compound, space group, system, functional, remark, result
Zn₅Ag₄, I4/mmm, "Au incorporated on the Zn sublattice (next to 4 Ag and 8 Zn), on 1 of 15 sublattice sites", r²SCAN, doubtful, density of states within about 0.4 eV of the Fermi level 0.247 states/eV per atom
AlTi₄SiC₂, P-6m2, -, HISS, -, density of states within about 0.4 eV of the Fermi level 0.294 states/eV per atom
MgCaO2, Pmmn, -, GGA-PBEsol, -, shear modulus (Hill average) 89.38 GPa; Young's modulus (Hill average) 218.9 GPa; Poisson's ratio (Hill average) 0.225; longitudinal speed of sound in a polycrystal 8.512 km/s; transverse speed of sound in a polycrystal 5.074 km/s; elastic Debye temperature 740.3 K
Bi₂Pd₄Ba, P4₂/mnm, -, DFT-LDA, -, density of states within about 0.4 eV of the Fermi level 0.574 states/eV per atom